Calculated properties

At the PET-OMat-S (machine-learned potential) level, Bi2WO6 (Cmce) (+1% uniaxial strain along [001]) shows an E(ε) − E(0) of 0.813 meV per atom and a uniaxial stress (tension positive) of 1.873 GPa.
At the DFT (PBEsol) level, ordered AlP0.5As0.5 (R3m) (+3% biaxial strain in the (0001) plane) shows an E(ε) − E(0) of 19.67 meV per atom and an average of the two in-plane principal stresses (tension taken as positive) of 4.702 GPa.
At the DFT (PBEsol) level, HfSi2N4 (R3m) (-3% biaxial strain in the (11-20) plane) (remark: doubtful) shows an E(ε) − E(0) of 16.75 meV per atom.
At the CHGNet 0.3.0 (machine-learned potential) level, Ge3Si5 (P3m1) (+3.38% shear strain between [1-100] and [0001]) shows an E(ε) − E(0) of 0.788 meV per atom and a shear stress of 0.346 GPa.